First-principles data

oxygen interstitial close to the amorphous La2O3/amorphous SiO2 interface, in amorphous La2O3, 4.4 Å from interface 1, coordinated by 2 La and 1 Si in charge state +2 and by 2 La and 1 Si in charge state -2 by HISS (remark: one site in one model; a metastable level in HSE06; includes a wider rearrangement of the stack; the defect moves or rebonds away from this site; not converged with the cell's size; its depth differs with its charge; the same calculation in HSE06 missed its lab check) → transition level above valence band of amorphous La2O3 (+2/+1) 2.40 eV, transition level above valence band of amorphous La2O3 (+1/0) 1.12 eV
a-La2O3/a-HfO2 interface with a nearby oxygen vacancy, z = 0.5 Å into amorphous HfO2, with z = 0 at interface 1 by r2SCAN meta-GGA (remark: one site in one model; one charge is only metastable; the glass itself may hold the carrier; the same calculation in HSE06 missed its lab check) → transition level above valence band of amorphous La2O3 (-1/-2) 3.75 eV